First-principles data

transition-state theory on ωB97M-V//r2SCAN+rVV10 gives the reaction O-H* + Ru(EtCp)(NC4H4) → O-Ru(NC4H4)* + EtCpH (Ru(EtCp)(NC4H4) = (ethylcyclopentadienyl)(pyrrolyl)ruthenium) on a-SiO2 (4.1 OH/nm²) (1.45 nm² supercell, gas pressure 10 Pa) (remark: r2SCAN+rVV10 missed its lab check on sticking probabilities; a lower path may exist; an upper limit; one patch of a glass that a learned potential made; the adsorbed and transition states count from slightly different forms of the surface; the product can fall back, so it assumes a further step that takes 1 s; the reference surface relaxed to a lower form; the slab has a lower form; with estimated vibrations) a log10 of the net rate per site in s⁻¹, ignoring competing reactions (150 °C) of -20.4, a log10 of the net rate per site in s⁻¹, ignoring competing reactions (250 °C) of -14.4, a log10 of the net rate per site in s⁻¹, ignoring competing reactions (350 °C) of -11.7 and a log10 of the net rate per site in s⁻¹, ignoring competing reactions (450 °C) of -9.8.
transition-state theory on r2SCAN+rVV10 predicts that the reaction [C4H9O3P]H* + HfCp(NMe2)3 → [C4H9O3P]Hf(C5H5)(NMe2)2* + HNMe2 (HfCp(NMe2)3 = (cyclopentadienyl)tris(dimethylamido)hafnium) at a full inhibitor layer of butylphosphonic acid (bound by BuPO3H2 → PC4H10O3* + ½ H2; 5.7 per nm²), less one molecule per cell, on clean (0001) facet of Ru (1.57 nm² supercell, gas pressure 10 Pa) (remark: not checked against measurements; a spectator ligand has slipped on or left its metal; an unconfirmed saddle; the reference layer relaxed to a lower form; the separated products may be too high; with estimated vibrations) has a log10 of the net rate per site in s⁻¹, ignoring competing reactions (150 °C) of -25.2, a log10 of the net rate per site in s⁻¹, ignoring competing reactions (250 °C) of -21.7 and a log10 of the net rate per site in s⁻¹, ignoring competing reactions (350 °C) of -19.3.
transition-state theory on r2SCAN+rVV10 predicts that the reaction N-H* + Ru(EtCp)(dmpd) → N-Ru(dmpd)* + EtCpH (Ru(EtCp)(dmpd) = (2,4-dimethylpentadienyl)(ethylcyclopentadienyl)ruthenium) at a full inhibitor layer of acetic acid (bound by AcOH + NH2* → C2H3O2* + NH3; 4.3 per nm²), less one molecule per cell, on amorphous Si3N4 with 4.3 NH2 and 4.3 NH per nm² (1.16 nm² cell, gas at 10 Pa) (remark: not checked against measurements; a spectator ligand has slipped on or left its metal; its edge-sharing tetrahedra may be unusually reactive; one patch of a glass that a learned potential made; the slab has a lower form; with estimated vibrations) has a log10 of the net rate per site in s⁻¹, ignoring competing reactions (150 °C) of -26.9, a log10 of the net rate per site in s⁻¹, ignoring competing reactions (250 °C) of -22.2 and a log10 of the net rate per site in s⁻¹, ignoring competing reactions (350 °C) of -19.1.
transition-state theory on HSE06-D3(BJ)//r2SCAN+rVV10 gives the reaction [C4H10N]* + MoO2Cl2 → Cl* + [C4H10N]MoO2Cl* at a full inhibitor layer of butylamine (bound by BuNH2 + OH* → C4H10N* + H2O; 3.6 per nm²), less one molecule per cell, on a-Al2O3 (7.2 OH/nm²) (1.11 nm² supercell, gas pressure 10 Pa) (remark: not checked against measurements; an unconfirmed saddle; one patch of a glass that a learned potential made; other bonds change too; the product can fall back, so it assumes a further step that takes 1 s; the slab has a lower form; with estimated vibrations) a log10 of the net rate per site in s⁻¹, ignoring competing reactions (250 °C) of 0.2, a log10 of the net rate per site in s⁻¹, ignoring competing reactions (400 °C) of -0.1 and a log10 of the net rate per site in s⁻¹, ignoring competing reactions (550 °C) of -2.0.
transition-state theory on rev-vdW-DF2//r2SCAN+rVV10 predicts that the reaction [C4H9S]* + Hf(MeCp)2Me2 → Me* + [C4H9S]Hf(MeCp)2Me (Hf(MeCp)2Me2 = dimethylbis(methylcyclopentadienyl)hafnium) at a full inhibitor layer of butanethiol (bound by BuSH + OH* → C4H9S* + H2O; 3.3 per nm²) on a-HfO2 (6.7 OH/nm²) (1.19 nm² supercell, gas pressure 10 Pa) (remark: not checked against measurements; an unconfirmed saddle; in the adsorbed product the ligand only bridges to the surface; one patch of a glass that a learned potential made; the separated products may be too high; with estimated vibrations) has a log10 of the net rate per site in s⁻¹, ignoring competing reactions (150 °C) of -14.3, a log10 of the net rate per site in s⁻¹, ignoring competing reactions (250 °C) of -12.2 and a log10 of the net rate per site in s⁻¹, ignoring competing reactions (350 °C) of -10.8.
transition-state theory on optB88-vdW//r2SCAN+rVV10 gives the reaction [S]* + Hf(OtBu)4 → OtBu* + [S]Hf(OtBu)3* (Hf(OtBu)4 = tetrakis(tert-butoxo)hafnium) at a full inhibitor layer of butanethiol (bound by BuSH → C4H9* + S* + ½ H2; 2.7 per nm²), less one molecule per cell, on clean (110) facet of W (1.48 nm² supercell, gas pressure 10 Pa) (remark: not checked against measurements; from a constrained structure, not a true saddle; the product can fall back, so it assumes a further step that takes 1 s; the separated products may be too high; with estimated vibrations) a log10 of the net rate per site in s⁻¹, ignoring competing reactions (150 °C) of -11.7, a log10 of the net rate per site in s⁻¹, ignoring competing reactions (250 °C) of -13.3 and a log10 of the net rate per site in s⁻¹, ignoring competing reactions (350 °C) of -14.6.